{"formula": "amorphous InGaZnO4 with 6.9 OH per nm²", "case": "band of the O-H stretch of OH bonded to Ga (one mode per cell) at the reacting site after the step O-H* + O-ZnEt* → (O)2Zn* + C2H6 (earlier: ZnEt2 binds at O-H and loses Et as C2H6), 1.2 nm² cell", "xc": "rev-vdW-DF2", "remark": "one small patch, and a learned potential made the glass; the product may have lower forms", "mean length of the stretching bonds [Å]": 0.973}
{"formula": "β-Si3N4(0001) with 6.0 NH2 and 6.0 NH per nm²", "case": "band of the Si-N stretch of NH2 bonded to Hf and Si (the lower in wavenumber of 2 such; 2 modes per cell) at the reacting site before the step N-HfCl2(NH2)* + NH3 → N-HfCl(NH2)2* + HCl (earlier: HfCl4 binds at N-H and loses Cl as HCl, then NH3 replaces the grafted group's Cl with NH2, releasing HCl), 1.5 nm² cell", "xc": "PBEsol", "mean length of the stretching bonds [Å]": 1.775}
{"formula": "amorphous SiO2 surface carrying 4.1 × 10¹⁴ OH/cm²", "case": "band of the C-C stretch of CH3 bonded to C (mixed with the N-C stretch of CH3 bonded to N; the higher in wavenumber of 2 such; one mode per cell) at the reacting site before the step O-H* + O-Hf(NEtMe)3* → (O)2Hf(NEtMe)2* + HNEtMe (earlier: Hf(NEtMe)4 binds at O-H and loses NEtMe as HNEtMe), A_cell = 1.5 nm²", "xc": "PBEsol", "remark": "one small patch, and a learned potential made the glass", "mean length of the stretching bonds [Å]": 1.515}
{"formula": "bare Mo(110)", "case": "band of the C-C stretch of CH3 bonded to C (mixed with the bend of CH bonded to two C and O; rock of CH3 bonded to C; the higher in wavenumber of 2 such; one mode per cell) at the reacting site after the step AlMe2(OiPr) → AlMe(OiPr)* + Me*, 1.1 nm² cell", "xc": "rev-vdW-DF2", "remark": "the product may have lower forms", "mean length of the stretching bonds [Å]": 1.515}